DFT results

1. InGaZnO4 (amorphous, low density, 4.75 g/cm³), O atom (bonded to 3 In and 1 Zn; 2.37 Å from the defect) at interstitial H (charge -1; as H on metal; nearest metals Zn at 1.7 Å, In at 2.2 Å, In at 2.2 Å, Ga at 2.9 Å and In at 3.3 Å): LAK on r2SCAN geometries (remark: such values missed their lab check; a learned potential made the glass; usually not the lowest form at this charge; includes a lasting rearrangement of the glass; the sign means little, as η is near 1) ¹⁷O quadrupole coupling constant (C_Q) -2.13 MHz